Simulation summary

1. amorphous InGaZnO4 of low density (5.24 g/cm³), H atom (neighbours Ga at 1.59 Å (which has 3 O), Zn at 1.81 Å (2 O); nearest O at 2.75 and 2.79 Å) at an O vacancy with one H 2.5 Å away (charge -1; as H on metal; the missing O was bonded to 1 In and 2 Zn; the metals nearest to the vacant site are Zn at 1.2 Å, In at 1.9 Å, Zn at 2.8 Å, Ga at 3.1 Å and Ga at 3.4 Å): r2SCAN (remark: such values missed their lab check, which had only other elements; a learned potential made the glass; metals trap two of the electrons, and in HSE06 such forms are almost never as stable as charge +1) quadrupole coupling C_Q of ²H 0.066 MHz, field-gradient asymmetry η 0.44
2. a-InGaO (In:Ga = 1:2), H atom (neighbours Ga at 1.72 Å (which has 4 O), In at 2.11 Å (5 O); nearest O at 2.43 and 2.49 Å) at interstitial H (charge -1; as H on metal; nearest metals Ga at 1.7 Å, In at 2.1 Å, Ga at 2.5 Å, Ga at 3.1 Å and Ga at 3.4 Å): r2SCAN (remark: such values missed their lab check, which had only other elements; a learned potential made the glass; usually not the lowest form at this charge) quadrupole coupling C_Q of ²H 0.035 MHz, field-gradient asymmetry η 0.76
3. amorphous In-Ga-Zn oxide (In:Ga:Zn = 10:1:1), H atom (of a hydroxyl; nearest O at 0.988 and 1.80 Å; its O has Zn at 2.14 Å (which has 4 O), In at 2.24 Å (6 O), In at 2.38 Å (6 O)) at interstitial H (charge -1; as a hydroxyl; nearest metals In at 2.6 Å, In at 2.6 Å, In at 2.8 Å, In at 2.9 Å and Zn at 2.9 Å): HSE06 on r²SCAN geometries (remark: such values missed their lab check, which had only other elements; a learned potential made the glass; metals trap two of the electrons, and in HSE06 such forms are almost never as stable as charge +1; includes a lasting rearrangement of the glass) quadrupole coupling C_Q of ²H 0.224 MHz, field-gradient asymmetry η 0.05
4. a-InGaO (In:Ga = 2:1), H atom (of a hydroxyl; nearest O at 0.990 and 1.84 Å; its O has Ga at 1.96 Å (which has 5 O), Ga at 2.28 Å (5 O), In at 2.28 Å (6 O)) at interstitial H (charge +1; as a hydroxyl; nearest metals Ga at 2.4 Å, In at 2.6 Å, Ga at 2.7 Å, In at 2.7 Å and Ga at 2.8 Å): r2SCAN (remark: such values missed their lab check, which had only other elements; a learned potential made the glass) quadrupole coupling C_Q of ²H 0.219 MHz, field-gradient asymmetry η 0.07
5. a-InZnO (In:Zn = 1:1), H atom (of a hydroxyl; nearest O at 0.974 and 1.99 Å; its O has In at 2.19 Å (which has 6 O), In at 2.22 Å (6 O)) at interstitial H (charge -1; as a hydroxyl; nearest metals Zn at 2.6 Å, Zn at 2.6 Å, In at 2.7 Å, In at 2.7 Å and Zn at 3.0 Å): HSE06 on r²SCAN geometries (remark: such values missed their lab check, which had only other elements; a learned potential made the glass; it may ionize in a larger cell; metals trap two of the electrons, and in HSE06 such forms are almost never as stable as charge +1; includes a lasting rearrangement of the glass) quadrupole coupling C_Q of ²H 0.268 MHz, field-gradient asymmetry η 0.10
6. a-GaZnO (Ga:Zn = 5:1), H atom (of a hydroxyl; nearest O at 1.005 and 1.56 Å; its O has Ga at 1.91 Å (which has 4 O), Zn at 1.98 Å (4 O), Zn at 2.24 Å (5 O)) at an O vacancy holding two H (charge +2; as one H on metal and a hydroxyl; the missing O was bonded to 3 Ga; nearest metals Ga at 1.8 Å, Ga at 1.8 Å, Ga at 2.5 Å, Ga at 3.3 Å and Ga at 3.4 Å): LAK on r²SCAN geometries (remark: such values missed their lab check, which had only other elements; a learned potential made the glass) quadrupole coupling C_Q of ²H 0.173 MHz, field-gradient asymmetry η 0.03
7. amorphous indium gallium zinc oxide with an atomic ratio of In:Ga:Zn = 3:2:1, H atom (neighbours Ga at 1.61 Å (which has 3 O), In at 2.07 Å (4 O); nearest O at 2.50 and 2.54 Å) at an O vacancy holding two H (charge 0; as two H on metals; the missing O was bonded to 1 In, 1 Ga and 1 Zn; nearest metals Ga at 1.8 Å, Zn at 1.9 Å, In at 2.2 Å, Ga at 3.2 Å and Ga at 3.5 Å): LAK on r²SCAN geometries (remark: such values missed their lab check, which had only other elements; a learned potential made the glass) quadrupole coupling C_Q of ²H 0.071 MHz, field-gradient asymmetry η 0.24
8. a-InZnO (In:Zn = 2:1), H atom (neighbours In at 1.95 Å (which has 5 O), In at 2.05 Å (5 O); nearest O at 2.38 and 2.48 Å) at an O vacancy holding one H (charge -1; as H on metal; the missing O was bonded to 4 In; nearest metals In at 2.0 Å, In at 2.2 Å, In at 2.3 Å, In at 2.6 Å and Zn at 3.5 Å): HSE06 on r²SCAN geometries (remark: such values missed their lab check, which had only other elements; a learned potential made the glass; it may ionize in a larger cell; metals trap two of the electrons, and in HSE06 such forms are almost never as stable as charge +1) quadrupole coupling C_Q of ²H 0.042 MHz, field-gradient asymmetry η 0.26
9. amorphous indium gallium zinc oxide with an atomic ratio of In:Ga:Zn = 5:1:3, H atom (neighbours Ga at 1.65 Å (which has 3 O), Zn at 1.74 Å (3 O); nearest O at 2.56 and 2.68 Å) at an O vacancy holding one H (charge +1; as H on metal; the missing O was bonded to 1 In, 1 Ga and 1 Zn; nearest metals Ga at 1.7 Å, Zn at 1.8 Å, In at 2.3 Å, Zn at 3.4 Å and In at 3.5 Å): LAK on r²SCAN geometries (remark: such values missed their lab check, which had only other elements; a learned potential made the glass) quadrupole coupling C_Q of ²H 0.072 MHz, field-gradient asymmetry η 0.47
10. a-GaZnO (Ga:Zn = 1:2), H atom (neighbours Ga at 1.71 Å (which has 3 O), Ga at 1.74 Å (3 O); nearest O at 2.56 and 2.68 Å) at an O vacancy holding one H (charge +1; as H on metal; the missing O was bonded to 3 Ga; nearest metals Ga at 1.8 Å, Ga at 1.9 Å, Ga at 2.5 Å, Zn at 3.4 Å and Zn at 3.6 Å): r2SCAN (remark: such values missed their lab check, which had only other elements; a learned potential made the glass; includes a lasting rearrangement of the glass) quadrupole coupling C_Q of ²H 0.069 MHz, field-gradient asymmetry η 0.25
11. amorphous In-Ga oxide (In:Ga = 1:5), H atom (neighbours Ga at 1.54 Å (which has 3 O), Ga at 2.02 Å (3 O); nearest O at 2.39 and 2.56 Å) at an O vacancy holding one H (charge -1; as H on metal; the missing O was bonded to 1 In and 2 Ga; nearest metals Ga at 1.6 Å, Ga at 2.0 Å, In at 2.2 Å, Ga at 3.3 Å and Ga at 3.3 Å): LAK on r²SCAN geometries (remark: such values missed their lab check, which had only other elements; a learned potential made the glass; metals trap two of the electrons, and in HSE06 such forms are almost never as stable as charge +1) quadrupole coupling C_Q of ²H 0.101 MHz, field-gradient asymmetry η 0.04
12. amorphous indium gallium zinc oxide with an atomic ratio of In:Ga:Zn = 1:4:1, H atom (neighbours Ga at 1.59 Å (which has 3 O), Zn at 1.80 Å (5 O); nearest O at 2.50 and 2.60 Å) at interstitial H (charge -1; as H on metal; nearest metals Ga at 1.6 Å, Zn at 1.8 Å, Ga at 2.8 Å, Ga at 2.9 Å and In at 3.1 Å): LAK on r²SCAN geometries (remark: such values missed their lab check, which had only other elements; a learned potential made the glass; usually not the lowest form at this charge; includes a lasting rearrangement of the glass) quadrupole coupling C_Q of ²H 0.096 MHz, field-gradient asymmetry η 0.13